compound; space group; theory; calculated band gap [eV]
RbNpIrO₆; Imma; HSE06; 1.1
Li2Sr4Al2Ta2ON8; P21/c; r²SCAN; 3.2